r2SCAN+rVV10 gives Br4 K1 Tl1(012) surface (Pnna) an E_surf of 0.18 J/m2.

r2SCAN+rVV10 predicts that Mn1 Ni1 Si2 Ti2 (P21/m) has a crystal density of 5.48 g/cm³, a formation energy ΔE_cp relative to the most competing phases of 10 meV/atom, an energy of cohesion of 5.41 eV per atom and an electronic density of states at the Fermi level N(E_F) of 0.41 per eV per atom.

r²SCAN predicts that Ni1 Rh1 Te4 (P21/c) has an E_form of -0.30 eV per atom.

r2SCAN+U+rVV10 gives Mn1 Ni2 O6 (P-31m) a compression modulus of 80 GPa.

r²SCAN predicts that Cu3 Mo1 O6 (P-1) has an atomic volume of 12.2 Å3/atom.

r²SCAN gives Mn3Ni14Be8Si3 (P4/nmm) a G-modulus of 86 GPa and a Young's modulus of elasticity of 225 GPa.

r2SCAN+rVV10 predicts that Zn2OSe (Pna21) has a net spin moment of 0.00 μB/atom.

r²SCAN gives C4 Re2 Sc1 W2 (P63mc) a crystal density of 13.91 g/cm³, a formation energy ΔE_cp relative to the most competing phases of 97 meV/atom, an energy of cohesion of 7.43 eV per atom and an electronic density of states at the Fermi level N(E_F) of 0.29 per eV per atom.

r²SCAN predicts that Al2 Ga1 Mn1 Ti4(201) surface (P4/mmm) has a work function Φ of 4.40 eV.

r2SCAN+rVV10 predicts that Ga1 Sb1 Si2 (P3) has an atomic volume of 24.2 Å3/atom.

r²SCAN predicts that O5 Ru2 Zr1 (C2/m) has an E_form of -1.73 eV per atom.

r²SCAN predicts that Ca1 O5 Sr1 W1 (P212121) has an E_form of -2.98 eV per atom.

GGA-PBEsol predicts that Au6 Co1 Pd1 (Fm-3m) has a largest atomic magnetic moment of 1.84 μB, a μ_0M_s of 0.00 T, an unsigned degree of spin polarisation at E_F of 0.00 % and an energetic preference for ferromagnetism over the lowest-lying alternative ordering of -13 meV per magnetic atom.

r2SCAN+U+rVV10 gives Br7 Cd1 Li7 Mn6 S7 (R3) a spin-spiral wavelength λ of 15 Å, a deviation from collinearity of the nearest mutually rotated spins in the spin spiral of 90 deg and a spin-spiral twist rate q of 235 ° per nm.

r2SCAN+rVV10 predicts that Bi1 Cu1 Sb2 (P-3m1) has an E_form of 0.13 eV per atom.

r²SCAN predicts that Co4 Er3 Ga4 (I-43m) (remark: 4f moments left out) has a net spin moment of 0.00 μB/atom.

r2SCAN+rVV10 predicts that Ca1 Cd1 Pb1 Sn1 Te4 (Pmmm) has a net spin moment of 0.00 μB/atom.

r²SCAN gives Fe3Ge2 (R-3m) a G-modulus of 66 GPa and a Young's modulus of elasticity of 169 GPa.

r²SCAN predicts that Co3 Ir1 Pt1 Rh1 (R3) has an atomic volume of 12.9 Å3/atom.

r2SCAN+rVV10 gives MoNi2ZnP3 (P4/nmm) a crystal density of 6.89 g/cm³, a formation energy ΔE_cp relative to the most competing phases of 214 meV/atom, an energy of cohesion of 4.34 eV per atom and an electronic density of states at the Fermi level N(E_F) of 0.28 per eV per atom.

r²SCAN gives Al4 C4 Mn1 (P63/mmc) a crystal density of 3.48 g/cm³, a formation energy ΔE_cp relative to the most competing phases of 179 meV/atom, an energy of cohesion of 5.36 eV per atom and an electronic density of states at the Fermi level N(E_F) of 0.07 per eV per atom.

r2SCAN+rVV10 gives PdOsS3 (P-1) a crystal density of 7.80 g/cm³, a formation energy ΔE_cp relative to the most competing phases of 77 meV/atom, an energy of cohesion of 4.88 eV per atom and an electronic density of states at the Fermi level N(E_F) of 0.10 per eV per atom.

r²SCAN gives Ti5CoC5 (P4/nmm) an E_form of -0.86 eV per atom.

r²SCAN gives B2 In1 Mo1 O6 (C2/c) a crystal density of 5.31 g/cm³ and an energy of cohesion of 5.97 eV per atom.